Simulation summary

compound; space group; system; functional; remark; result
dissociative electron ionisation of an isolated V(OH)4 molecule into V(OH)3⁺, neutral OH and 2 outgoing electrons; -; -; PBE0-D3(BJ)//ωB97X-D3(BJ); not checked against measurements; thermodynamic energy threshold E_thr at 0 K 11.42 eV
amorphous ternary oxide containing indium and gallium in a mole ratio of 1 to 1; -; "Ga atom (bonded to 5 O; 3.37 Å from the defect) at interstitial H (charge -1; as H on metal; nearest metals In at 1.9 Å, In at 2.3 Å, In at 2.7 Å, In at 3.2 Å and Ga at 3.4 Å)"; r²SCAN; "not checked against measurements; a learned potential made the glass; usually not the lowest form at this charge; without the cell's charged background, about 0.2 eV higher per unit of positive charge; with the core hole its sign may differ"; "Ga 1s binding energy shift in the initial-state approximation, relative to the Ga mean in the pristine film 0.09 eV; defect-induced initial-state shift in the Ga 1s binding energy of the same atom -0.13 eV"
elementary step IrCl(CO)* → Ir(CO)* + Cl* on the Si-terminated (011) surface of IrSi (axes b < a < c); -; -; harmonic transition-state theory on RPBE//rev-vdW-DF2; -; "200 °C forward rate constant, log10(k/s⁻¹) 8.5; 300 °C forward rate constant, log10(k/s⁻¹) 9.2; 400 °C forward rate constant, log10(k/s⁻¹) 9.7; base-10 logarithm of the per-site reverse rate constant in s⁻¹ at 300 °C and unit coverages 4.9"
a-InGaZnO (In:Ga:Zn = 2:1:1); -; "O atom (bonded to 3 In and 1 Ga; 2.75 Å from the defect) at interstitial H (charge -1; as H on metal; nearest metals Zn at 1.5 Å, Ga at 2.1 Å, In at 2.6 Å, In at 3.2 Å and Ga at 3.5 Å)"; LAK on r²SCAN geometries; "such values missed their lab check; a learned potential made the glass; usually not the lowest form at this charge; the sign means little, as η is near 1"; ¹⁷O quadrupole coupling constant (C_Q) 2.39 MHz
reaction of adsorbed CH with adsorbed O to form adsorbed OH and adsorbed C on Ir(111); -; -; harmonic transition-state theory on r²SCAN+rVV10//rev-vdW-DF2; the same calculation in rev-vdW-DF2 missed its lab check on barriers; "log10 of the forward rate constant in s⁻¹ at 200 °C, per site at unit coverages -7.1; log10 of the forward rate constant in s⁻¹ at 300 °C, per site at unit coverages -3.6; log10 of the forward rate constant in s⁻¹ at 400 °C, per site at unit coverages -1.0; base-10 logarithm of the per-site reverse rate constant in s⁻¹ at 300 °C and unit coverages 2.1"
gas-phase ion-pair formation e⁻ + isoprene → CH2CHCCH2⁺ + CH3⁻ + e⁻; -; parent molecule: 2-methyl-1,3-butadiene; ωB97M-V//ωB97X-D3(BJ); not checked against measurements; thermodynamic energy threshold E_thr at 0 K 11.17 eV
OH-terminated amorphous Al2O3 (7.2 OH nm⁻²); -; reaction O-H* + Mo(cht)(CO)3 → O-Mo(CO)3(cht·H)* (Mo(cht)(CO)3 = tricarbonyl(cycloheptatriene)molybdenum), 1.11 nm² surface unit cell; r²SCAN+rVV10; "this method missed its lab check on barriers; a lower path may exist; one patch of a glass that a learned potential made; the slab has a lower form"; "activation barrier from the adsorbed state 1.40 eV; ΔE‡ relative to the separated reactants 0.23 eV"
reaction ZrCl2Br(g) + e⁻ → ZrClBr⁺(g) + Cl⁻(g) + e⁻; -; -; PBE0-D3(BJ)//ωB97X-D3(BJ); not checked against measurements; thermodynamic energy threshold E_thr at 0 K 8.85 eV
reaction [Ta(O2)(OH)3(H2O)2](aq) ⇌ [Ta(O2)(OH)4(H2O)]⁻(aq) + H⁺(aq); -; ligand, in any protonation state: peroxide; ωB97M-V/SMD//B3LYP-D4 with 12 explicit outer waters plus a DLPNO-CCSD(T) correction found without them; "the same calculation in ωB97M-V/SMD missed its lab check; the method's mean absolute error on like measurements is 1.9 log units"; pKa (25 °C) 5.1
layered hexagonal (held flat) GaN with compensating vacancies on 4.17% of the cation sites and compensating vacancies on 4.17% of the N sites; -; Ga46N46 cell at its equilibrium lattice parameters; LDA; not checked against measurements; ΔE relative to wurtzite 365.3 meV per formula unit
single gas-phase pair of neutral N and As atoms; -; lowest-lying electronic state obtained; scalar-relativistic r²SCAN; -; "energy difference ΔE between the second-lowest and lowest electronic configurations found at a separation of 0.125 Å 0.25 eV; energy difference ΔE between the second-lowest and lowest electronic configurations found at a separation of 0.15 Å 0.11 eV; energy difference ΔE between the second-lowest and lowest electronic configurations found at a separation of 0.2 Å 0.59 eV; energy difference ΔE between the second-lowest and lowest electronic configurations found at a separation of 0.25 Å 0.81 eV; energy difference ΔE between the second-lowest and lowest electronic configurations found at a separation of 0.3 Å 0.35 eV; energy difference ΔE between the second-lowest and lowest electronic configurations found at a separation of 0.35 Å 0.81 eV"
BN; F-43m; F on N's site, neutral; r²SCAN + T-matrix and Boltzmann transport; "this method missed its lab check; rough, as a distortion around the defect is nearly unstable"; "lattice contribution to the thermal conductivity at 300 K with 1 × 10¹⁷ defects per cm³ 811 W/(m·K); phonon thermal conductivity at 300 K and a defect density of 1 × 10¹⁸ cm⁻³ 787 W/(m·K); lattice heat conductivity for 1 × 10¹⁹ defects per cubic centimeter at 300 K 660 W/(m·K); κL at 300 K with 1 × 10²⁰ defects/cm³ 328 W/(m·K); κL at 300 K with 1 × 10²¹ defects/cm³ 94.6 W/(m·K)"
gaseous GaH(OH)2⁺; -; doublet, cation of: hydridodihydroxogallium; ωB97X-D3(BJ); -; "ZPE 0.886 eV; lowest normal-mode frequency (harmonic) 265 cm^-1; maximum harmonic vibrational wavenumber 3773 cm^-1"
hafnium dioxide; -; PKA on the O sublattice, monoclinic baddeleyite structure, axes a < b < c, β = 99°, bonded to 4 Hf, 192-atom cell at 0 K, kicked along [1 0.07 0.37], 61° from pointing at a bonded neighbour, on a line that passes 0.9 Å from the O atom 2.8 Å ahead, one trajectory after a recoil of 27.1 eV; r²SCAN molecular dynamics; -; "E_kin of the PKA at 311.8 fs 0.39 eV; E_kin of the PKA at 469.3 fs 0.11 eV"
bare AlN (10-10) substrate; -; "Si atom (in C4H12NSi; bonded to 2 C and N, and to N of the surface) of reacted SiMe3(NMe2) (split into C4H12NSi (on Al and N) and CH3 (on Al)), surface coverage 1.08 nm⁻²"; HSE06 ΔSCF on r²SCAN+rVV10 geometries; "its lab check passed, but had no case like this; other products may be lower"; Si 2p3/2 binding energy (referenced to the vacuum level of the adsorbate-free surface, calibrated to one measured line) 106.31 eV
wurtzite zinc(II) oxide; P6_3mc; vacancy–Al complex (V_Zn–Al_Zn), net charge -1 e; r²SCAN; such values missed their lab check, which had only other elements; "mean initial-state Zn 2p binding energy shift of 2 atoms at 4.3 Å from the defect centre, relative to the pristine crystal -0.67 eV; Zn 2p binding energy shift relative to defect-free bulk in the initial-state approximation (single atom 4.8 Å from the defect centre) -0.69 eV"